First-principles data

At the r²SCAN level, Ti4CoAg3 [P4/mmm] shows an a of 2.914 angstrom, a unit-cell edge length c of 15.26 angstrom, a D_calc of 7.357 g/cm^3, an average distance from each atom to its closest neighbor of 2.770 angstrom and a mean nearest-neighbour (NN) distance of titanium for a coordination number of 12 of 2.847 angstrom.
According to HSE06, Se substituting for Te in AgAlSTe [#24] (1 out of 8) has a calculated maximum gap around the Fermi energy of 1.951 eV and a calculated HOMO-LUMO gap of 1.951 eV.
According to HSE06, RbKCaH4 [#107] has a calculated direct gap Eg,dir of 4.545 eV.
According to r²SCAN, the Y4Au5In(110) surface [#123] (10.0-Å-thick slab) has a near-Fermi-level density of states (DOS, window half-width ≈ 0.2 eV) of 0.685 states/eV per atom.